Calculated properties

| Compound | Case | Theory | Remark | Spin-spin dipolar zero-field splitting parameter D [MHz] | Unsigned ZFS E value (electron spin dipolar term only) [MHz] |
|---|---|---|---|---|---|
| 4H-silicon carbide | Mg$_{Si}$–B$_{Si}$ complex, kk configuration on the Si sublattice in 4H, 0 charge state, total spin 3/2, near-C1 symmetry | DD-PBE0 on HSE06 geometries | such values missed their lab check; the ground state is unsure; not corrected for spin contamination; values under 150 MHz may be the supercell's; D's sign means little | -283 | 80 |